compound, space group, functional, remark, formation energy referenced to the Cmcm phases of NaMgF3 and LiMgF3 [meV atom⁻¹]
NaLiMg2F6, Amm2, GGA-PBEsol, doubtful: the cell and its end members may not have kept one structure, 6.055